Computed values

[r2SCAN with HSE06 band edges] La2ZnPtO6 (space group P21/c), Fe on Zn's site (remark: further charges may be stable): emission width at 300 K (hole capture at charge 0) = 0.38 eV
[r2SCAN with HSE06 band edges] zinc-blende GeSi, germanium-site palladium (Pd_Ge) (remark: further charges may be stable): emission width at 300 K (hole capture at charge -1) = 0.22 eV
[r2SCAN with HSE06 band edges] Zn2SnSiAs4 (space group #82), tin-site antimony (Sb_Sn): emission width at 300 K (hole capture at charge 0) = 0.23 eV
[r2SCAN with HSE06 band edges] rhombohedral perovskite lanthanum aluminate, interstitial lanthanum (La_i): emission width at 300 K (hole capture at charge +2) = 0.42 eV
[r2SCAN with HSE06 band edges] Na3SbO3 (space group #217), sodium-site cerium (Ce_Na): emission width at 300 K (hole capture at charge +1) = 0.41 eV
[r2SCAN with HSE06 band edges] LaSb3O9 (space group #63), vacant oxygen site (Va_O), site 16h at 0.2 0.11 0.1 (remark: further charges may be stable): emission width at 300 K (hole capture at charge 0) = 0.66 eV
[r2SCAN with HSE06 band edges] sodium orthogermanate (space group #2), germanium-site aluminum (Al_Ge) (remark: further charges may be stable): emission width at 300 K (electron capture at charge 0) = 0.66 eV
[r2SCAN with HSE06 band edges] Na2Ga2GeO6 (space group #12), antisite gallium on the germanium sublattice (Ga_Ge) (remark: further charges may be stable): emission width at 300 K (electron capture at charge 0) = 0.72 eV
[r2SCAN with HSE06 band edges] Ta4Co5As5 (space group I-4), Sn on As's site, site 8g at 0.09 0.21 0.75 (remark: further charges may be stable): emission width at 300 K (hole capture at charge -1) = 0.28 eV
[r2SCAN+rVV10 with HSE06 band edges] Cd7ZnTe8 (space group F-43m), F on Te's site, site 16e at 0.38 0.38 0.38: emission width at 300 K (electron capture at charge 0) = 0.39 eV
[r2SCAN with HSE06 band edges] scheelite scandium vanadate, antisite vanadium on the scandium sublattice: emission width at 300 K (hole capture at charge 0) = 0.52 eV
[HSE06 hybrid DFT] zinc-blende ZnS (space group #216), sulfur-site phosphorus (P_S): emission width at 300 K (electron capture at charge 0) = 0.39 eV
[r2SCAN+rVV10 with HSE06 band edges] Rb2AgAs3Se6 (space group #14), selenium-site fluorine (F_Se), site 4e at 0.09 0.24 0.05: emission width at 300 K (electron capture at charge 0) = 0.41 eV
[r2SCAN with HSE06 band edges] Cu2MgO4 (space group #88), oxygen-site carbon (C_O) (remark: further charges may be stable): emission width at 300 K (hole capture at charge +1) = 0.26 eV
[r2SCAN+rVV10 with HSE06 band edges] K3Al2As3 (space group #11), aluminum-site silicon (Si_Al): emission width at 300 K (hole capture at charge 0) = 0.29 eV
[r2SCAN with HSE06 band edges] SbO(AsO4) (space group P212121), Cl on O's site, site 4a at 0.05 0.5 0.97: emission width at 300 K (hole capture at charge -1) = 0.62 eV
[r2SCAN with HSE06 band edges] marcasite-type iron diselenide (space group #58), hydrogen interstitial (H_i): emission width at 300 K (hole capture at charge -1) = 0.19 eV
[r2SCAN+rVV10 with HSE06 band edges] KCuS (space group #62), copper-site zinc (Zn_Cu): emission width at 300 K (hole capture at charge 0) = 0.47 eV
[r2SCAN with HSE06 band edges] lanthanum oxyorthosilicate (space group #15), silicon-site aluminum (Al_Si): emission width at 300 K (electron capture at charge 0) = 0.70 eV
[HSE06 hybrid DFT] shcherbinaite (vanadium pentoxide), vanadium-site molybdenum (Mo_V) (remark: further charges may be stable): emission width at 300 K (hole capture at charge 0) = 0.66 eV
[r2SCAN with HSE06 band edges] BeCdGe2P4 (space group I-4), Cd vacancy (remark: further charges may be stable): emission width at 300 K (electron capture at charge +1) = 0.27 eV
[r2SCAN+rVV10 with HSE06 band edges] Sr3AlP3 (space group #64), aluminum-site iron (Fe_Al): emission width at 300 K (hole capture at charge -1) = 0.34 eV
[r2SCAN with HSE06 band edges] α-strontium phosphate, strontium-site yttrium (Y_Sr), site 3a at 0 0 0: emission width at 300 K (hole capture at charge -1) = 1.03 eV
[HSE06 hybrid DFT] polar orthorhombic hafnium oxide (space group #29), hafnium-site ruthenium (Ru_Hf): emission width at 300 K (electron capture at charge 0) = 0.67 eV